Computed values

Calculations on tetragonal KWN2F (space group No. 123) with PET-MAD-S 1.6 (machine-learned potential) yield a ΔHf of -1.02 eV/atom. Calculations on tetragonal InAlSb2 (space group No. 115) (uniaxial strain ε = +0.5% along [100]) with mBJ yield a hole effective mass (harmonic mean over directions) of 0.162 m0. Calculations on GaBNP (space group P3m1) (on the lattice of AlBNP) with LDA yield a N(E) within ~0.2 eV of EF of 0.152 states/eV per atom and a Fermi-surface average of vF of 12.41 10⁵ m/s. With PBEsol, we obtain for rhombohedral CoAu (space group No. 166) a magnetic moment per atom of 0.88 μB/atom.